TASK run on V_Ga-H complex near the interface of Al₂O₃ on GaN(0001), depth 0.8 Å in the GaN, Ga-polar (0001) face against Al₂O₃, interface 1 (remark: one site in one model; shallow levels aren't counted; includes a wider rearrangement of the stack) finished: charge state with minimum formation energy at the GaN VBM = 4 e, stable charge state at the CBM of GaN = -2 e
HISS run on O on N's site with added H near the interface of Si3N4 on the polar faces of GaN, depth 6.0 Å in the GaN, N-polar (0001̄) face against Si₃N₄, interface 2 (remark: one site in one model; shallow levels aren't counted) finished: charge state with minimum formation energy at the GaN VBM = 2 e, stable charge state at the CBM of GaN = 0.00 e
HSE run on an Al vacancy near the interface of pseudomorphic Al0.5Ga0.5N on GaN(0001), 6.0 Å into the Al0.5Ga0.5N from interface 2, the N face, (000-1), of GaN against Al0.5Ga0.5N, at a site bonded to 4 N (remark: one site in one model; shallow levels aren't counted; the defect moves or rebonds away from this site) finished: charge state with minimum formation energy at the GaN VBM = 3 e, stable charge state at the CBM of GaN = -3 e
HISS run on an N vacancy with added H near the interface of SiO2 on the polar faces of GaN, 5.9 Å into the GaN from interface 2, the N face, (000-1), of GaN against SiO2 (remark: one site in one model; shallow levels aren't counted; the passivant doesn't stay bonded at the defect; its depth differs with its charge) finished: charge state with minimum formation energy at the GaN VBM = 4 e, stable charge state at the CBM of GaN = 0.00 e
HISS run on a Ga vacancy near the interface of HfO2 on GaN(0001), 0.9 Å into the GaN from interface 1, the Ga face, (0001), of GaN against HfO2, at a site bonded to 3 N + 1 O (remark: one site in one model; shallow levels aren't counted; the defect moves or rebonds away from this site; includes a wider rearrangement of the stack) finished: charge state with minimum formation energy at the GaN VBM = 4 e, stable charge state at the CBM of GaN = -3 e
HISS run on Mg_Ga near the interface of pseudomorphic Al₀.₂₅Ga₀.₇₅N on GaN(0001), 4.0 Å into the Al0.25Ga0.75N from interface 1, the Ga face, (0001), of GaN against Al0.25Ga0.75N (remark: one site in one model; shallow levels aren't counted) finished: charge state with minimum formation energy at the GaN VBM = 0.00 e, stable charge state at the CBM of GaN = -1 e